Computed values

formula  space group  case  method  remark  result
rhombohedral Bi₂MnTe₄  R3̄m, no. 166  -  r2SCAN+rVV10  -  distance to the convex hull 12 meV/atom; E_coh per atom 2.99 eV per atom; mass density 7.30 g cm⁻³; formation enthalpy with spin-orbit coupling -0.285 eV per atom
tetragonal ErZn₁₂ (110)  I4/mmm, no. 139  terminated by 2 Zn, with 2 Zn and ErZn₂ beneath  r2SCAN meta-GGA  -  work function Φ 4.4 eV
L10 FePd (101)  P4/mmm, no. 123  FePd-terminated, with FePd beneath  r2SCAN meta-GGA  -  outward displacement of the outermost Pd atoms relative to the slab centre 0.01 angstrom; outward displacement of the outermost Fe atoms relative to the slab centre -0.12 angstrom
monoclinic Na(H₃PO₄)(HSO₄)  P2₁, no. 4  (101)-oriented surface, Na-terminated, with H beneath  r2SCAN+rVV10  -  outward displacement of the outermost Na atoms relative to the slab centre -0.41 angstrom
tetragonal Nb₂Ir₂InSb (001)  I4̄2d, no. 122  terminated by half a plane of Ir, with Nb₂InSb beneath  r2SCAN meta-GGA  -  outward displacement of the outermost Ir atoms relative to the slab centre -0.36 angstrom
tetragonal YBi(PO₄)₂  I4̄m2, no. 119  Sn dopant on a Bi site (Sn_Bi)  r2SCAN with HSE06 band edges  further charges may be stable  trap level E_t − E_v (+1/-1) 2.75 eV; trap depth E_c − E_t (+1/-1) 3.49 eV
orthorhombic YMoC₂ (100)  Pnma, no. 62  C-terminated, with C and YMo beneath  r2SCAN meta-GGA  -  work function Φ 4.1 eV
I-Cu2WS4  I-42m  interstitial H  r2SCAN+rVV10 with HSE06 band edges  -  emission bandwidth at 300 K for hole capture by a center of charge 0 0.26 eV